(NO)(PF6) (nitrosyl hexafluorophosphate) [R3, No. 146] by BSE on r2SCAN -> N K-edge XLD 26.082 Mb, BSE depth of the lowest-energy N K-edge XAS peak below the CBM 9.3 eV
(HF)3(NF3) [P1, No. 1] by BSE on r2SCAN -> N K-edge XLD 18.280 Mb, BSE depth of the lowest-energy N K-edge XAS peak below the CBM 9.4 eV